Compound, Case, Functional, Remark, Result
rearranged form of amorphous Si3N4 with F and NH, "one impact of a neutral 25 eV He atom, incident along the normal, on a line that passes 1.77 Å from H 0.7 Å above the top and 1.30 Å from N at the top, slab at 0 K", r²SCAN molecular dynamics, "one trajectory, not a mean; a learned potential made the glass", greatest recoil energy of any of the slab's N atoms 1.73 eV; greatest recoil energy of any of the slab's F atoms 1.14 eV; greatest recoil energy of any of the slab's H atoms 0.78 eV
h-BN, "(N_B + Mg_B) complex, at the measured lattice, charge 0, spin 1/2, about C1 symmetry, nucleus: N with 3 B at 1.43 to 1.44 Å, 2.87 Å from the atom with the most spin", PBEsol on HSE06 geometries, -, isotropic ¹⁴N hyperfine coupling a 0.39 MHz; axial ¹⁴N hyperfine coupling b (A∥ = a + 2b) 1.92 MHz; quadrupole coupling eQVzz/h of ¹⁴N -0.38 MHz; net spin on the atom (in its Voronoi cell) 0.036 electrons
ferroelectric Pca2_1 Hf0.5Zr0.5O2(001) film sandwiched between O-terminated IrO2(100) electrodes under short-circuit conditions, "8 cation planes thick, ordered alloy, rutile IrO2 strained to fit the film, abrupt single-domain model, polarization counted from cubic fluorite, with 1/2 N added for each outermost cation at its top interface, at the top electrode", TASK on r²SCAN+rVV10 geometries, the same calculation in r2SCAN+rVV10 missed its lab check; an electrode reconstructed; includes any change in the interface's bonding, change in the electron barrier on polarization switching (pointing away from the electrode minus toward it) 0.26 eV
amorphous oxide of In and Ga in the atomic ratio 2:1, "Ga atom (bonded to 4 O and 1 H; to 5 O without the defect; 1.77 Å from the defect) at an O vacancy holding two H (charge +2; as one H on metal and a hydroxyl; the missing O was bonded to 1 In and 2 Ga; nearest metals Ga at 1.8 Å, Ga at 2.0 Å, In at 2.6 Å, In at 3.3 Å and In at 3.3 Å)", r²SCAN, "not checked against measurements; a learned potential made the glass; includes a lasting rearrangement of the glass; without the cell's charged background, about 0.2 eV higher per unit of positive charge; with the core hole its sign may differ", initial-state Ga 1s binding-energy shift (relative to its element's mean in the defect-free film) 0.55 eV; initial-state Ga 1s binding-energy shift (relative to the same atom without the defect) 0.43 eV
InAs(110) clean surface, "reaction Si (adatom) + In (top layer) → Si (top layer) + In (adatom) (incorporation of an adatom), periodic surface cell, 1.57 nm²", r²SCAN+rVV10, not checked against measurements, incorporation energy (negative if favourable) -1.05 eV
reaction Rh(acac)(cod)* → Rh(cod)* + acac* on Rh(211) precovered with 1.1 acac per nm², "1.78 nm² cell, acac: acetylacetonate, cod: 1,5-cyclooctadiene", harmonic transition-state theory on optB88-vdW//rev-vdW-DF2, "the same calculation in rev-vdW-DF2 missed its lab check on clean surfaces' barriers; the barrier may be far too high, as the path may not begin at the reactant's lowest pose; may be too fast, as any rise to the separated fragments isn't counted", "log10 of the forward rate constant in s⁻¹ (200 °C) -2.5; log10 of the forward rate constant in s⁻¹ (300 °C) 0.5; log10 of the forward rate constant in s⁻¹ (400 °C) 2.5; log10 of the reaction probability per collision from the gas (300 °C, if the layer doesn't block it) 0.0"
"Ir(111)-(2×2)-O (θ = 1/4, fcc sites)", "Cl atom (bonded to Mo; Cl-Mo 2.29 Å) of intact adsorbed MoCl5, surface concentration Γ = 0.98 nm⁻²", RPBE ΔSCF on r²SCAN+rVV10 geometries, "its lab check passed, but had no case like this; may be in another magnetic state; at best metastable, as a reacted form is lower; a bond of the surface opens", "core-level Cl 2p3/2 binding energy (from the Fermi level, calibrated to one measured line) 197.33 eV"
gas-phase exchange SiH2I2 + Si(CH3)3(N(CH3)2) = SiH2IN(CH3)2 + SiI(CH3)3, -, PW6B95-D3(BJ)//ωB97X-D3(BJ), not checked against measurements, "activation enthalpy at 298 K (from separated reactants, singlet path) 80.5 kJ/mol"